Calculated properties

r2SCAN0 gives Zr₂TiSnS₈ (C2/m) a calculated widest gap near the Fermi level of 1.020 eV and a calculated gap between filled and empty levels of 1.020 eV. LDA gives Ta₂Nb₂BC (P-3m1) a lattice constant a of 3.101 Å, a lattice constant c of 9.892 Å, a density of 11.50 g/cm³, a mean distance to the nearest neighbour of 2.196 Å and a shortest distance between two atoms of 2.174 Å. HSE03 gives a sheet of AlCl3 an ionization energy of 8.80 eV. PBEsol gives the (111) surface of AuCu3-type YSn3 (Pm-3m) (10.7 Å film) a mean distance to the nearest neighbour of 3.143 Å, a distance between the film's outermost nuclei of 8.144 Å and a shortest distance between two atoms of 3.082 Å. PBEsol gives the (100) surface of CoMnCTe (Pmn21) (7.4 Å film) a mean distance to the nearest neighbour of 2.012 Å, a distance between the film's outermost nuclei of 7.081 Å and a shortest distance between two atoms of 1.855 Å. LDA predicts that Scᵢ⁰ in MgScAlO₄ (R3m) ((0001) biaxial strain ε = +0.5% (indexed on the ordered crystal's axes), 28 atoms per cell) has a calculated widest gap near the Fermi level of 3.898 eV and a calculated gap between filled and empty levels of 0.000 eV. SevenNet-0 (machine-learned potential) gives BiSbScFeO₆ (R3) a shear modulus (Hill average) of 30.67 GPa, a Young's modulus (Hill average) of 76.86 GPa, an elastic constant C11 of 133.7 GPa, an elastic constant C12 of 59.45 GPa, an elastic constant C13 of 9.46 GPa and an elastic constant C33 of 78.21 GPa. r2SCAN gives the (11-20) InAl₂P₃ surface (P3m1) (4.0 Å thick) a mean distance to the nearest neighbour of 2.321 Å, a distance between the film's outermost nuclei of 2.670 Å and a shortest distance between two atoms of 2.280 Å. LDA gives a sheet of SnGeSe4 (C2/m) (1 layer) an electron affinity of 5.71 eV. PBEsol predicts that Sb2InP3 (P-6m2) has an energy of formation of 0.20 eV/atom. RPBE gives RuAl2 (I4/mmm) (remark: doubtful: it includes the strain energy of another functional's geometry) an energy of formation of -0.65 eV/atom. LAK predicts that HfSnO₄ (I4₁/amd) has an energy of formation of -2.72 eV/atom. PBE0@PBE predicts that the (100) Al₂BN₃ surface (Cmc2₁) (4.5 Å thick) has a calculated smallest direct gap of 3.603 eV. PBE gives CsAuIBr₂ (Fmmm) a volume of 39.9 Å³/atom. PBEsol gives CuInSSe (P3m1) a density of states within about 0.4 eV of the Fermi level of 0.192 states/eV per atom. PBE+D4 predicts that the (101) θ-Al₂Cu surface (I4/mcm) (7.5 Å thick) has a work function of 4.62 eV.